Simulation summary

According to DFT (r2SCAN), an O atom (neighbours Zn at 1.95 Å (which has 4 O), In at 2.09 Å (6 O), In at 2.11 Å (6 O)) in amorphous In-Zn oxide (In:Zn = 2:1) (defect-free, quenched sample 2) (remark: not checked against measurements; a learned potential made the glass) has an initial-state O 1s binding-energy shift (relative to its element's mean in the defect-free film) of -0.50 eV.
According to RPBE on rescaled rev-vdW-DF2 geometries, a single Cl-for-Si substitution 4.6 Å deep in the Si/Ti-terminated C54-TiSi2(131) slab (axes a < b < c) (remark: the same calculation in rev-vdW-DF2 missed its lab check on pure metals) has a substitution energy (Cl taken from gaseous HCl minus ½ H2, Si returned to solid Si) of 2.29 eV.
According to rev-vdW-DF2 on r²SCAN+rVV10 geometries, the reaction Zn-O + H2O → Zn-OH + H-O of one molecule with one Zn-O bond in Zn2SiO4 (amorphous) (at one 2.07 Å bond picked as typical, with the attacked Zn bonded to 5 O, and the leaving O to 1 Si and 3 Zn at angles of 96°, 117° and 121° to the bond) (remark: the same calculation in r2SCAN+rVV10 missed its lab check on reaction energies; a learned potential made the glass; other bonds change too; the search is unsure in glasses with a metal) has a reaction energy (from the free gas and the empty glass, negative if favourable) of 0.51 eV.
According to HISS, oxygen vacancy with incorporated nitrogen near the interface between amorphous SiO2 and the amorphous InGaZnO4 beneath it (1.3 Å into the amorphous InGaZnO4 from interface 1) (remark: one site in one model; a lower structure may be missing; the passivant doesn't stay bonded at the defect; includes a wider rearrangement of the stack; an unsure charge correction; not checked against measurements) has a binding energy (positive if bound) relative to a free N atom (Fermi level at the VBM of amorphous InGaZnO4) of 5.62 eV and a binding energy (positive if bound) relative to a free N atom (Fermi level at mid-gap of amorphous InGaZnO4) of 2.07 eV.
At the r²SCAN+rVV10 level, the polar Pca2₁ phase of HfO2 with 6.25 cat.% Al and compensating vacancies on 1.56% of O sites ((001) film at +2% biaxial strain, one quasi-random Hf30Al2O63 cell, lowest unconstrained path found for polarization reversal in 32 formula units) shows a volume per cation site (at the transition state) of 33.97 Å³ and a calculated band gap (at the transition state) of 4.0 eV.
At the ωB97M-V/SMD//B3LYP-D4 level, aqueous-phase Si(NHSiH3)3-NH2 (before any attack on the bond shown by the dash) shows a Si-N Wiberg bond order (bond to the leaving group) of 0.82, an intrinsic atomic orbital charge on the central Si of 1.76 e, an intrinsic atomic orbital charge on the leaving N of -1.05 e, a HOMO energy of -9.426 eV and a LUMO energy (may be a diffuse state) of 0.859 eV.
According to ωB97M-V//ωB97X-D3(BJ), the gas-phase O-loss channel [SOCl]⁺ → [SCl]⁺ + O (remark: not checked against measurements) has a dissociation energy at 0 K of 4.85 eV.
According to r²SCAN-D4//ωB97X-D3(BJ), the gas-phase dissociative ionization e⁻ + AlMe2(iPr) → AlMe2 + iPr⁺ + 2 e⁻ (remark: not checked against measurements) has a thermochemical threshold energy at 0 K of 10.15 eV.
According to transition-state theory on rev-vdW-DF2//r²SCAN+rVV10, the reaction HfCp(NMe2)3 → C11H22HfN3* + H* (by C-H scission; HfCp(NMe2)3 = (cyclopentadienyl)tris(dimethylamido)hafnium) at a full inhibitor layer of ethanethiol (bound by EtSH → C2H5S* + ½ H2; 6.1 per nm²) on clean tungsten (110) surface (1.48 nm² cell, gas at 10 Pa) (remark: not checked against measurements; a product has no bond to the surface, and might desorb; an unconfirmed saddle; with estimated vibrations) has a log10 of the reverse rate constant in s⁻¹ (250 °C) of -4.8.
According to DFT (r2SCAN), SnO2 (P42/mnm) doped on the Sn site at an atomic ratio Ce/(Ce+Sn) of 4.17% (1.1×10²¹ cm⁻³) (periodic array of neutral dopants, at the undoped r2SCAN lattice, no spin-orbit coupling) (remark: not checked against measurements) has a number of free carriers per dopant in the host's bands of 0.00.
At the DD-PBE0 level, N on O's site in amorphous In-Ga-Zn oxide (In:Ga:Zn = 1:2:1) (at an O site originally bonded to Ga at 1.88 Å, Zn at 2.03 Å, Zn at 2.12 Å, In at 2.32 Å) (remark: a learned potential made the glass; not checked against measurements, and a related check on crystals missed; a single hole may be bound too weakly; one site in one model) shows a transition level below conduction band (+1/0) of 1.66 eV, a transition level below conduction band (0/-1) of 2.07 eV, a transition level above valence band (+1/0) of 2.14 eV and a transition level above valence band (0/-1) of 1.73 eV.
According to r²SCAN+rVV10, a 4-atom cobalt nucleus on clean WC(0001) (W-terminated) (unreacted with the surface) (remark: this method missed its lab check) has an energy of the heaped or upright form less the flat-lying form of 1.24 eV.
At the DFT (LDA) level, BiScO3 with the perovskite structure (stress-free, space group R3c, pseudocubic axes a ≤ b ≤ c) (remark: the same calculation in r2SCAN+rVV10 missed its lab check; the cell is polar, so this may be a frozen ferroelectric's response) shows a soft-mode frequency along a of 85 cm-1, a soft-mode frequency along b of 85 cm-1, a soft-mode frequency along c of 85 cm-1, a soft-mode share of the ionic permittivity along a of 0.25, a soft-mode share of the ionic permittivity along b of 0.19 and a soft-mode share of the ionic permittivity along c of 0.19.
According to r²SCAN molecular dynamics, one impact of a neutral 25 eV Ne atom on GaN(0001), with three Cl for every four top Ga atoms (incident along the normal, on a line that passes 1.42 Å from Cl 1.8 Å above the top and 0.16 Å from Ga 0.1 Å below the top, slab at 0 K, depths below the host's highest atom, negative above it) (remark: one trajectory, not a mean) has a gain in potential energy (at 28.7 fs) of 7.22 eV, a gain in potential energy (at 33.6 fs) of 10.25 eV, a gain in potential energy (at 44.5 fs) of 13.01 eV, a gain in potential energy (at 68.6 fs) of 10.33 eV, a gain in potential energy (at 91.6 fs) of 10.28 eV and a gain in potential energy (at 105.5 fs) of 10.57 eV.
At the ωB97M-V//ωB97X-D3(BJ) level, the gas-phase dissociation Sn(hmds)2 → Sn(hmds) + hmds (hmds: bis(trimethylsilyl)amido) (remark: not checked against measurements) shows a bond dissociation energy at 0 K of 3.40 eV.
According to ωB97X-D3(BJ), the pre-reaction adduct of Al(CH3)3 with the OSiH2OSiH2 ring en route to Al(OSiH2OSiH2CH3)(CH3)2 in the gas phase (singlet; second reactant: a molecular model of a siloxane ring of two Si; surface modeled: silica) has a Si-C distance (bond that the reaction forms) of 3.15 Å and a Si-C Mayer bond order (bond that the reaction forms) of 0.07.
According to r²SCAN+rVV10, P21/c HfO2 with 3.12% of the cations replaced by In and 3.12% by Ta (stress-free, one quasi-random Hf30InTaO64 cell) has a mean static permittivity (at fixed strain) of 17.5, a lowest principal static permittivity (at fixed strain) of 14.3, a middle principal static permittivity (at fixed strain) of 18.3 and a highest principal static permittivity (at fixed strain) of 20.0.
According to ωB97M-V/SMD//B3LYP-D4, the aqueous cleavage of the Si-H bond of Si(BH3⁻)(SiH3)(OH)-H (a cluster model of silicon with boron) by OH⁻ (3 further explicit waters, etchant at 1 mol/L, associative path) (remark: this method missed its lab check; continuum solvation is poor at so high a charge) has a gas-phase electronic part of the Gibbs energy barrier at 25 °C of 246.1 kJ/mol, a continuum solvation part of the Gibbs energy barrier at 25 °C of -233.5 kJ/mol, a zero-point part of the Gibbs energy barrier at 25 °C of 6.8 kJ/mol, a thermal enthalpy part of the Gibbs energy barrier at 25 °C of -3.5 kJ/mol and an entropic (-TΔS) part of the Gibbs energy barrier at 25 °C of 60.1 kJ/mol.
At the PBE0-D3(BJ)//ωB97X-D3(BJ) level, the CH2CCN + H dissociation channel of the isolated CH2=CHCN molecule (parent molecule: acrylonitrile) (remark: not checked against measurements) shows a bond dissociation energy at 0 K of 4.26 eV.
At the DFT (r2SCAN) level, a silicon-on-nitrogen antisite (Si_{N}) in beta-Si3N4 (P6_3/m) (on the N site with 3 Si neighbours at a mean 1.74 Å, net spin 1 μB at charge 0 and 0 μB at charge -1, in a metastable form at charge 0) (remark: one charge is never the lowest (negative U); such energies were too low in their lab check) shows a vertical emission energy if radiative (electron capture at charge 0) of 1.98 eV, a vertical photoionization energy (electron release from charge -1) of 4.06 eV, a vertical emission energy if radiative (hole capture at charge -1) of 0.93 eV and a vertical photoionization energy (hole release from charge 0) of 3.01 eV.
According to r²SCAN+rVV10//rev-vdW-DF2, CHCHCHCHCH* on Al-terminated θ-CuAl2(001) (remark: the same calculation in rev-vdW-DF2 missed its lab check) has a formation energy (against CH4(g) and H2(g)) of 5.61 eV.
According to HSE06 on r²SCAN+rVV10 geometries, rock salt AlN with B on 8.33% of the cation sites and Lu on 8.33% of the cation sites (stress-free, one quasi-random Al40B4Lu4N48 cell) (remark: this method missed its lab check) has a calculated band gap (counting any defect levels) of 4.6 eV.
At the one-shot HSE06 on r²SCAN+rVV10 orbitals and geometries level, a vacuum-separated HfO2 (111) slab containing 8 cation planes and constructed from the non-centrosymmetric orthorhombic structure (space group Pca2_1) (polar axis c, in-plane lattice relaxed, with areas as cut, bare) (remark: not checked against measurements) shows an energy of the crystal that it was cut from relative to the bulk monoclinic (P21/c) phase of 71.9 meV per cation.
At the hybrid DFT (HSE06) level, Cl on Sb's site in zinc-blende GaSb (F-43m) (remark: an unsure finite-size correction; spin-orbit coupling matters here, and is left out; a charge may not be stable) shows a transition level above valence band (0/-1) of 0.74 eV, a transition level below conduction band (0/-1) of 0.14 eV, a transition level above valence band (-1/-2) of 0.87 eV and a transition level below conduction band (-1/-2) of 0.01 eV.